Simulation summary

compound  system  method  remark  energy relative to the wurtzite phase [meV per formula unit]
cubic rocksalt (B1) AlN with beryllium and germanium substituting 12.5% and 12.5% of the cations, respectively  fully relaxed, single Al36Be6Ge6N48 SQS  PBEsol  the same calculation in r2SCAN+rVV10 missed its lab check  340.4